amorphous In-Ga-Zn-O (In:Ga:Zn = 3:2:1), O atom (bonded to 2 Ga and 1 Zn; 3.32 Å from the defect) at interstitial H (charge +1; as a hydroxyl; nearest metals Zn at 2.4 Å, In at 2.5 Å, Zn at 2.5 Å, Ga at 2.6 Å and Zn at 2.7 Å); r²SCAN (remark: such values missed their lab check; a learned potential made the glass); ¹⁷O quadrupolar coupling constant C_Q: 5.86 MHz; EFG asymmetry parameter η: 0.35
chlorinated (-111) facet of m-HfO2 carrying 9.2 Cl per square nanometre, ligand transfer Cl* + H(Me2amd) → Me2amd* + HCl (Me2amd = N,N'-dimethylacetamidinate), which hands Me2amd to a top Hf atom (originally bonded to 4 O and 3 Cl), simulation cell with a 1.31 nm² cross-section parallel to the surface; ωB97M-V//r2SCAN+rVV10 (remark: not checked against measurements; a far lower form of the product probably exists; a surface atom is also pulled from its site; includes the strain of a crowded layer); energy change from the separated reactants to the products as adsorbed, desorption not included: 1.70 eV
[Ir(SO4)(H2O)5]⁺ in aqueous solution, octahedral, singlet, ligand bound by 1 sulfuryl O; ligand, in any protonation state: sulfate; ωB97M-V/SMD//B3LYP-D4 with no outer waters; WBO for the Ir–sulfuryl O bond of the ligand: 0.46; minimum iridium–water Wiberg bond index: 0.34; largest Ir–O(water) Wiberg bond index: 0.41
boundary diffusion of C along the commensurate (coincidence) Cu(111)/3C-SiC(111) interface, Si termination, commensurate 13:9 interface supercell, rotated 13.9°, SiC strained -1.4%/-1.4%; r²SCAN (remark: this method missed its lab check; an idealized interface); energy penalty for substitutional occupancy by C relative to its most stable state there: 0.37 eV; ΔE(C_i) relative to the most stable C state there: 0.00 eV
clean rutile TiO2(110) surface, etch step *OH + *OH → *O + H2O(g) (H2O forming from OH and a neighbouring OH; once the site has reacted with 2 HCl), simulation cell with a 1.15 nm² cross-section parallel to the surface; transition-state theory on ωB97M-V//r2SCAN+rVV10 (remark: not checked against measurements; sensitive to the slab's thickness; the initial surface may have a lower form; the products lie above the transition state); log10(k/s⁻¹) for barrier crossing at 25 °C: -13.2; log10(k/s⁻¹) for barrier crossing at 250 °C: -1.9; log10(k/s⁻¹) for barrier crossing at 600 °C: 4.1
mono-I-terminated Ge(100)-(2×1) (one I bonded to each dimer atom), etch step Cl2(g) → Cl (on a further I) + Cl (on the site's own Ge), with none of the surface's bonds parted, and I-I formed (the first reaction of Cl2 near the Ge-Ge dimer bond of (*Ge)2(*GeI)GeI), simulation cell with a 1.28 nm² cross-section parallel to the surface; transition-state theory on RPBE//r2SCAN+rVV10 (remark: r2SCAN+rVV10 missed its lab check on barriers; a lower path may exist; another bond may react more easily); base-10 logarithm of the forward rate per unoccupied site in s⁻¹, from the gas at 1 Torr, 25 °C: -27.6; base-10 logarithm of the forward rate per unoccupied site in s⁻¹, from the gas at 1 Torr, 250 °C: -15.0; base-10 logarithm of the forward rate per unoccupied site in s⁻¹, from the gas at 1 Torr, 600 °C: -8.1
the reaction Al(acac)I2* → AlI2* + acac* on Al/Cu-terminated θ-CuAl2(101), acac: acetylacetonate; r2SCAN+rVV10//rev-vdW-DF2 (remark: the same calculation in rev-vdW-DF2 missed its lab check; the path may rise further; only an estimate, as no saddle converged); forward barrier E_a,fwd, referenced to the adsorbed reactant: 0.14 eV; apparent activation energy relative to the gas-phase reactant: -1.13 eV
aqueous conversion of [Ge(HPO4)(H2PO4)(OH)3(H2O)]²⁻ (octahedral, singlet, ligand bound by 2 phosphoryl O, protonated at phosphoryl O ×3) to [Ge(HPO4)(H2PO4)(OH)3]²⁻ (trigonal bipyramidal, singlet, ligand bound by 2 phosphoryl O, protonated at phosphoryl O ×3), balanced by liquid water; ligand, in any protonation state: phosphate; PBE0-D3(BJ)/SMD//B3LYP-D4 with no outer waters (remark: not checked against measurements); standard Gibbs energy change (ΔG°, 25 °C): -11.6 kJ/mol
entrance-channel complex of gas-phase protonolysis, Ti(N(CH3)2)4 + H2O2 → Ti(N(CH3)2)3(OOH) + HN(CH3)2, spin-zero state; ωB97X-D3(BJ); Ti-N internuclear distance for the bond broken in going from reactants to products: 1.94 Å; titanium-nitrogen bond order from Mayer analysis for the bond that the reaction breaks: 0.79; H-O internuclear distance for the bond broken in going from reactants to products: 0.99 Å; hydrogen-oxygen bond order from Mayer analysis for the bond that the reaction breaks: 0.92; titanium–oxygen distance for the bond that the reaction forms: 3.46 Å; MBO of the Ti–O bond that forms in the reaction: 0.12
gallium mononitride, Ga-site Co (Co_Ga), in the q = +2 charge state; HSE (remark: from a small supercell, whose images affect the defect strongly); Co self-force constant along the softest principal axis: 25.4 eV/Å²; intermediate principal on-site spring constant k_mid of cobalt: 26.0 eV/Å²; maximum principal value of the onsite force-constant tensor Φ_ii of the cobalt atom: 26.0 eV/Å²
La- and H-doped o-HfO2 (Pca2₁), La on 3.12% of cation sites and H on 1.56% of anion sites, zero stress, one Hf31LaO63H SQS supercell, coherent switching path through the t-phase; GGA-PBEsol (remark: the same calculation in r2SCAN+rVV10 missed its lab check; real films switch at far lower fields); intrinsic coercive field from the maximum slope of the switching path, forward: 18.0 MV/cm; E_c (intrinsic, max. path slope, backward): 16.6 MV/cm
boron nitride (No. 216), S–C defect pair (S_N–C_B), charge +1, spin 1/2, about C3v symmetry, nucleus: B with 4 N at 1.55 to 1.61 Å, 2.6 Å from the atom with the most spin, mean of 6 alike; r2SCAN on HSE06 geometries (remark: in a test radical the isotropic part was over 25% off the all-electron value); a_iso(¹¹B): 4.52 MHz; ¹¹B anisotropic hyperfine constant b (A∥ = a + 2b): 1.11 MHz
Si(111):Cl with one Cl per top Si, etch step (*Si)2SiCl2 + Cl(g) → (*Si)SiCl3 + *Si• (Cl• breaking the Si-Si back bond; once the site has reacted with 1 Cl2), simulation cell with a 1.15 nm² cross-section parallel to the surface; HSE06-D3(BJ)//r2SCAN+rVV10 (remark: this method missed its lab check on barriers; an adsorbed atom starts beneath the surface; includes the strain of a crowded layer; semilocal DFT tends to lower or remove radicals' barriers; without the halogen atom's spin-orbit coupling); transition state energy with respect to the separated reactants: 0.15 eV
a-SiO2 (4.1 F/nm²), C atom (bonded to 3 H and N; one of 3 alike) of intact adsorbed NMe3, coverage = 0.69/nm2; HSE06 ΔSCF on r2SCAN+rVV10 geometries (remark: its lab check passed, but had no case like this; one small patch, and a learned potential made the glass; the surface is metastable, as it has a lower form); C 1s core-level binding energy (CLBE, from the surface's pre-adsorption vacuum level, aligned to one measured peak): 292.34 eV
amorphous In-Ga-Zn-O (In:Ga:Zn = 1:4:1), O atom (neighbours Ga at 1.88 Å (which has 3 O), Zn at 1.92 Å (4 O), In at 2.09 Å (5 O); 2.92 Å from the defect) at an O vacancy (charge 0; the missing O was bonded to 3 Ga and 1 Zn; nearest metals Ga at 1.4 Å, Ga at 1.8 Å, Ga at 2.4 Å, Zn at 2.5 Å and Ga at 3.7 Å); LAK ΔSCF on r2SCAN geometries (remark: not checked against measurements; a learned potential made the glass); core-electron binding energy shift ΔCEBE of O 1s from the O mean in the defect-free film: -0.52 eV
3C-carborundum, Si-site vanadium, global-minimum configuration found for each charge state; HSE (remark: not checked against measurements); change in defect formation energy at -1.5% volumetric strain under hydrostatic deformation, charge state 0: 82 meV; change in defect formation energy at +1.5% volumetric strain under hydrostatic deformation, charge state 0: -80 meV; E_f(ε) − E_f(0) for charge state q = 0, biaxial strain ε = -2% in the (001) plane, most favorable orientation: 68 meV; E_f(ε) − E_f(0) for charge state q = 0, biaxial strain ε = +2% in the (001) plane, most favorable orientation: -198 meV; strain-induced shift in formation energy for the lowest-energy defect orientation, uniaxial stress along [110], -1% strain, q = 0: 19 meV; strain-induced shift in formation energy for the lowest-energy defect orientation, uniaxial stress along [110], +1% strain, q = 0: -49 meV